Calculated properties

C10H10FeN4O10 [P-1], at 4.5 GPa
functional: B3LYP
highest spin magnetic moment among all atomic sites: 3.566 Bohr magnetons

CaTiF5 [#71]
functional: DFT-r2SCAN
remark: not the ground state
highest spin magnetic moment among all atomic sites: 0.892 Bohr magnetons